Calculated properties

Cd₂MgBeTe₄ [#111], +0.8% biaxial strain in the (001) plane by PET-OMAD-S (machine-learned potential) → E_strained − E_unstrained 0.558 meV/atom, mean in-plane stress σ_∥ (positive = tensile) 0.351 GPa
AlInLi₂SeS₃ [#1], +1.6% biaxial strain in the (001) plane by HSE06 → lowest Γ-point phonon frequency excluding acoustic modes (imaginary reported as negative) 92.10 cm⁻¹
HfVS₄ [#187] by r2SCAN+D3(BJ) → mean density of states in a window of roughly ±0.2 eV centred on E_F 0.113 states/eV per atom, spin polarization near E_F 71.18 %, largest local magnetic moment (spin contribution) 1.113 μB
Ag₃Si [#25] by PET-MAD-S 1.6 (machine-learned potential) → volume per atom 16.7 Å^3/atom
AgPbTeF [P4/nmm], at 6 GPa by PBEsol → lowest Γ-point phonon frequency excluding acoustic modes (imaginary reported as negative) 48.28 cm⁻¹, relative permittivity ε_r (electronic contribution, averaged over directions) 12.54, long-wavelength index of refraction (isotropic average) 3.541
Ni₄PtZr [#216] by LDA → mean density of states in a window of roughly ±0.2 eV centred on E_F 1.024 states/eV per atom
Sn₇Se₂Te₅ [#12] by PBEsol → volume per atom 29.7 Å^3/atom
ReNbS₃Se [#156] by r2SCAN+D3(BJ) → volume per atom 19.0 Å^3/atom